formula & space group & theory & remark & formation energy per atom [eV/atom] \\
\hline
TiNiSi$_{4}$ (titanium nickel silicide) & P4/mmm & WC & doubtful: it includes the strain energy of another functional's geometry & -0.4 \\
Zn-Sc-Pd compound Zn$_{2}$ScPd$_{3}$ & P4/mmm & r2SCAN meta-GGA & - & -0.7 \\
C$_{4}$S$_{6}$ & P2$_{1}$/c & SevenNet-0+D3(BJ) (machine-learned potential) & - & 0.2 \\
Cs$_{2}$O$_{4}$Te & I4/mmm & DFT (PBEsol) & - & -1.4 \\
Y-Co-Sn compound Y$_{2}$CoSn$_{3}$ & Cm & DFT (PBEsol) & - & -0.6 \\
Co$_{3}$Fe$_{3}$Si$_{3}$TaTi$_{2}$ & Imm2 & TM & doubtful: it includes the strain energy of another functional's geometry & -0.7 \\
ordered HgBr$_{0.75}$Cl$_{0.75}$I$_{0.5}$ & Fmm2 & PET-OMAD-S+D3(BJ) (machine-learned potential) & - & -0.6 \\
Al$_{5}$Sb$_{3}$Se$_{3}$ & Pmm2 & DFT-LDA & - & -0.4 \\
double perovskite La$_{2}$LiO$_{6}$Ru & - & SevenNet-l3i5 (machine-learned potential) & not the ground state & -2.4 \\
LaO$_{4}$Sb & I4$_{1}$/a & SevenNet-l3i5+D3(BJ) (machine-learned potential) & - & -2.4 \\
MoSe$_{3}$Te$_{3}$Zr$_{2}$ & Cm & DFT-LDA & not the ground state; doubtful: it includes the strain energy of another functional's geometry & -0.8 \\
La-Rh-Al-Sn compound La$_{3}$RhAl$_{3}$Sn$_{2}$ & P$\bar{6}$2m & r2SCAN+D3(BJ) & - & -0.8 \\